Computed values

ScAlN2 [P4/mmm], (110) surface, 8.6 Å film
functional: HSE06
electron affinity: 1.73 eV

4H-Ge [P63/mmc], (0001) surface, 6.7 Å film, hydrogen-capped
functional: rSCAN
electron affinity: 4.06 eV

Bi2Ca2Sr2O [Imm2, no. 44], (100)-oriented surface, 12.0-Å-thick slab
functional: PBEsol
surface energy: 0.78 J/m2

Heusler MnNi2Sn [Fm-3m], (110) surface, 4.2 Å film
functional: r²SCAN
net magnetic moment: 1.25 μB/atom

WMo2 [C2/m], Mn substituting for Mo (next to 4 Mo and 4 W), 1 in 24
functional: PBEsol
substitution energy: 0.62 eV

GaIn2ScO6 [R3, no. 146]
functional: PBE
lattice constant a: 5.380 Å
lattice constant c: 14.40 Å

MgO [P42/mnm, no. 136], (100)-oriented surface, 5.6-Å-thick slab
functional: r2SCAN+D4
ionization energy: 6.05 eV
observed: MgO (rock-salt, Fm-3m): ionisation energy = 6.7 eV ((100) face)

Ni [Fm-3m], (111) surface, 7.9 Å film
functional: PET-OMat-S (machine-learned potential)
surface energy: 2.05 J/m2
observed: Ni (fcc, Fm-3m): mean surface energy = 2.27 J/m² (best value, extrapolated to 0 K)

Cd2ZnMgO4 [Amm2, no. 38]
functional: PBEsol+D3
hole mass (harmonic mean over directions): 0.388 m_e

WC-type NbN, (11-20)-oriented surface, 7.4-Å-thick slab
functional: LDA
work function: 4.33 eV
observed: NbN (phase not stated): work function = 3.92 eV

Ni5Fe3 [Amm2, no. 38]
functional: PBEsol
volume: 10.7 Å³/atom

MoSiC2 [P63mc, no. 186], Nb substitutional on Mo, with 25% niobium
functional: rSCAN
density of states within about 0.4 eV of the Fermi level: 0.398 states/eV per atom

C11b WSi2, (101)-oriented surface, 6.0-Å-thick slab
functional: PBE
work function: 4.99 eV
observed: WSi2 (I4/mmm): work function = 4.7 eV (approximate mid-value of reported values)

InNiTh [P-62m, no. 189]
functional: r2SCAN+rVV10
density of states within about 0.2 eV of the Fermi level: 0.509 states/eV per atom

α-WC, Cl substitutional on C, 1 of 18 replaced
functional: PBE
density of states within about 0.4 eV of the Fermi level: 0.137 states/eV per atom

GeSb2Se2Te2 [R3m, no. 160], atomically thin sheet, number of layers: 2
functional: rev-vdW-DF2
remark: doubtful
work function: 5.95 eV

Al2O3 [R3m, no. 160], (11-20)-oriented surface, 9.1-Å-thick slab
functional: vdW-DF-cx
computed smallest direct gap: 3.536 eV
observed: bulk Al2O3 (α (corundum), R-3c): band gap = 9.0 eV (approximate value)

ZrBaTe6 [Amm2, no. 38], atomically thin sheet, 1-layer-thick film
functional: PBE+D3(BJ)
mean distance to the nearest neighbour: 3.094 Å
height between the outermost atoms: 9.523 Å
lattice constant a: 4.335 Å

beta-CsCl, (001)-oriented surface, 10.3-Å-thick slab
functional: PBEsol
surface energy: 0.10 J/m2

Al9NbTi2 [C2/m, no. 12], Hf substitutional on Ti, 1 of 6 replaced
functional: r²SCAN
density of states within about 0.4 eV of the Fermi level: 0.316 states/eV per atom

Cr2F5 [C2/c, no. 15], neutral missing Cr atom (6-fold site), 28-atom supercell
functional: r²SCAN
net spin moment of the cell: 22 μB
largest spin moment on one atom: 2.508 μB

wurtzite AlAs, Ge substitutional on Al, 1 of 24 replaced
functional: r²SCAN
remark: doubtful
net spin moment of the cell: 0.500 μB
largest spin moment on one atom: 0.065 μB

Rh3W [P63/mmc, no. 194]
functional: PBEsol
lattice constant a: 5.450 Å
lattice constant c: 4.337 Å
density: 14.66 g/cm³
mean distance to the nearest neighbour: 2.679 Å
shortest distance between two atoms: 2.679 Å
observed: a = 5.453, c = 4.35 Å (MgCd3 type, ordered by annealing at 1200 C, X-ray diffraction)

chalcopyrite TlCuSe2, (110)-oriented surface, 4.1-Å-thick slab
functional: PBEsol
computed band gap: 0.26 eV

CdMgLi2 [Fm-3m, no. 225], (110)-oriented surface, 9.5-Å-thick slab
functional: PBE
surface energy: 0.64 J/m2

AlNbTiC [P-3m1, no. 164], (11-20)-oriented surface, 4.6-Å-thick slab
functional: PBEsol
density of states within about 0.2 eV of the Fermi level: 0.748 states/eV per atom

SnTiSr2O6 [I4/m, no. 87], (100)-oriented surface, 8.5-Å-thick slab
functional: r²SCAN
surface energy: 1.27 J/m2

Zn3Hg2S2Te3 [Cm, no. 8]
functional: HSE06
computed gap between filled and empty levels: 0.118 eV

Zn2SSe [P3m1], neutral S vacancy (site 1 of 3), 48-atom cell
functional: PBEsol
mean outward shift of the defect site's first shell of neighbours: -0.196 Å
largest shift of a host atom: 0.677 Å

NiPd2PtSi4 [P4mm, no. 99], Sb substitutional on Si (next to 4 Ni, 1 Pd, 1 Pt and 4 Si), 6.25% Sb-doped, under -2.4% (001) epitaxial strain
functional: PBEsol
density of states within about 0.4 eV of the Fermi level: 0.314 states/eV per atom

ZrTiAl2Sb2 [F222]
functional: rev-vdW-DF2
bulk modulus: 90 GPa

Pb3Hg2CdNi6 [P-6m2, no. 187]
functional: PET-OMat-S (machine-learned potential)
formation energy: 0.08 eV/atom